Calculations on orthorhombic Sc5Sb4O (Immm) with mBEEF (remark: doubtful: it includes the strain energy of another functional's geometry) yield a formation energy of -1.21 eV atom⁻¹.
With DFT (LDA), we obtain for orthorhombic W-Pt-Ag-Au compound W2Pt2AgAu (Imma) a DOS within ~0.4 eV of EF of 0.425 states/eV per atom.
Calculations on orthorhombic La-Pb compound LaPb2 (Cmmm) with r2SCAN-L (remark: doubtful: it includes the strain energy of another functional's geometry) yield a formation energy of -0.57 eV atom⁻¹. When LaPb2 (phase not stated) is measured, the formation enthalpy is -180.8 kJ/mol (direct isoperibol calorimetry).
Calculations on Pb4SnSe2Te3 (Imm2) (+1.5% biaxial strain in the (010) plane) with DFT-HSE06 yield a calculated minimum direct band gap of 0.840 eV, an energy difference ΔE with respect to the unstrained lattice of 3.042 meV atom⁻¹ and an average of the two in-plane principal stresses (tension taken as positive) of 1.097 GPa.
With DFT-r2SCAN, we obtain for Al5P2As2Sb (C2) a directionally averaged hole effective mass (harmonic mean) of 0.373 m₀, an arithmetic mean of the Voigt and Reuss shear moduli of 44.76 GPa, a Hill-averaged Young's modulus of 112.4 GPa, a Poisson's ratio νH in the Hill approximation of 0.256 and an empirically estimated Vickers hardness of 6.758 GPa.
Calculations on trigonal In-Ag-Au-Sn compound In2AgAu3Sn3 (P3m1) (in the unit cell of In2CuAu3Sn3) with DFT-PBEsol yield a calculated E_gap of 0.00 eV.
Calculations on monoclinic In4GaAlN3As3 (Cm) (15 GPa) with DFT-r2SCAN (remark: doubtful: the cell's symmetry or starting geometry may have kept it from a lower structure) yield a volume per atom of 16.2 Å³/atom.
Calculations on rhombohedral KNa2YCl6 (potassium sodium yttrium chloride) (R3) (biaxially strained by -3% in the (0001) plane) with DFT-HSE06 yield a lattice parameter a of 6.939 Å, a unit cell dimension c of 20.09 Å, a density of 2.299 g cm⁻³, a nearest-neighbor distance averaged over all atoms of 2.703 Å, a d_min(Y–first shell) of 2.639 Å and a maximum distance from Y to its first-shell neighbors of 2.642 Å.
Calculations on cubic Nb-Co-Ag compound NbCo2Ag (Pm-3m) with AM05 yield a DOS within ~0.4 eV of EF of 0.845 states/eV per atom.
With SevenNet-0 (machine-learned potential), we obtain for monoclinic Ag3RuF7 (silver ruthenium fluoride) (Cm) a volume per atom of 15.7 Å³/atom.
Calculations on cubic Li-Lu-Ni-Pb compound LiLuNiPb (F-43m) with DFT-r2SCAN yield a density of 10.78 g cm⁻³, a nearest-neighbor distance averaged over all atoms of 2.819 Å, a lattice parameter a of 6.511 Å and an average distance from the Pb site to its 8 nearest neighbors of 2.819 Å.
With LAK, we obtain for tetragonal VCoGe (vanadium cobalt germanide) (P42/mmc) (remark: doubtful: it includes the strain energy of another functional's geometry) an energy per atom referenced to the F-43m atomic arrangement of 286.8 meV atom⁻¹.
Calculations on CrB-type scandium monosilicide (Cmcm) (biaxially strained by +3% in the (100) plane) with PET-OMAD-S (machine-learned potential) yield a volume per atom of 18.3 Å³/atom.
Calculations on monoclinic Ga2AlP3 (gallium aluminum phosphide) (Cm) (1 GPa) with HSE06@PBE yield a calculated E_gap of 2.20 eV.
Calculations on trigonal CuIn2AlO5 (copper indium aluminum oxide) (P3m1) with RPA@r2SCAN yield a formation energy of -1.64 eV atom⁻¹.
With DFT-r2SCAN, we obtain for tetragonal CdHgZnTe3 (cadmium mercury zinc telluride) (I4mm) (1 GPa) a DOS within ~0.2 eV of EF of 0.427 states/eV per atom.
With DFT-r2SCAN, we obtain for orthorhombic Cu6SiGe (Pmm2) (under uniaxial strain of -3% in the [100] direction) a reflectance at 589 nm of 43.75 %, a n(589 nm) of 2.732, an extinction coefficient k at 589 nm of 2.345, a n(193 nm) of 1.512 and an extinction coefficient k at 193 nm of 2.005.
With WC, we obtain for tetragonal Pt-Ni compound Pt3Ni (P4/mmm) (under uniaxial strain of -0.8% in the [001] direction) a DOS within ~0.2 eV of EF of 1.532 states/eV per atom, a ⟨vF⟩ of 3.262 10⁵ m/s, a spin polarization around the Fermi energy of -13.90 % and a largest on-site spin moment of 0.670 μ_B.
With DFT-PBEsol, we obtain for rock-salt titanium carbide (Fm-3m) a DOS within ~0.2 eV of EF of 0.149 states/eV per atom and a ⟨vF⟩ of 5.619 10⁵ m/s.
With rev-vdW-DF2, we obtain for tetragonal bismuth germanate (I4/mmm) (under uniaxial strain of +3% in the [110] direction) a strong-absorption edge at α = 10 × 10⁴ cm⁻¹ of 3.535 eV, a reflectance at 589 nm of 22.48 %, a n(589 nm) of 2.802, an extinction coefficient k at 589 nm of 0.051, a n(193 nm) of 2.367 and an extinction coefficient k at 193 nm of 2.013. Experimentally, unstrained Bi4Ge3O12 (phase not stated) has a refractive index of 2.15 (single crystal, scintillator).
Calculations on orthorhombic LaInHgTe3 (lanthanum indium mercury telluride) (Cmcm) with DFT-PBEsol yield a CBM effective mass of 0.35 m₀.
With SOGGA, we obtain for tetragonal Co-Cu-Al compound CoCu6Al (P4/mmm) a DOS within ~0.4 eV of EF of 0.517 states/eV per atom and a largest on-site spin moment of 1.230 μ_B.
Calculations on tetragonal W-Co-Cu compound WCoCu (I4mm) (in the unit cell of WRuCu) with vdW-DF-cx yield a DOS within ~0.2 eV of EF of 0.766 states/eV per atom and a ⟨vF⟩ of 1.521 10⁵ m/s.
Calculations on triclinic C20H18F2N2O4 (P-1) (1 GPa) with HISS yield a calculated minimum direct band gap of 2.493 eV.